Computed values

crystal & space group & system & functional & result \\
\hline
Cd5HgSe4Te2 & P3m1 & +3% uniaxial strain along [11-20] & r2SCAN & lowest optical phonon at the zone centre (negative if imaginary) 16.43 cm⁻¹ \\
TiW$_{2}$NbSi$_{4}$ & Pmm2 & - & PET-OMat-S (machine-learned potential) & lowest optical phonon at the zone centre (negative if imaginary) 76.87 cm⁻¹ \\
PbBr$_{3}$ & C2/m & +3.38% shear deformation between [100] and [010] & rev-vdW-DF2 & lowest optical phonon at the zone centre (negative if imaginary) 24.90 cm⁻¹ \\
KIrS$_{2}$ & P$\bar{3}$m1 & lattice fixed to that of KIrSe$_{2}$ & PBEsol & lowest optical phonon at the zone centre (negative if imaginary) 67.08 cm⁻¹; mean electronic relative permittivity 9.202; long-wavelength refractive index (mean over directions) 3.034 \\